DFT results

According to HSE06, HfZr5Fe8In2 (C2/m) has an E_form of 0.29 eV atom⁻¹.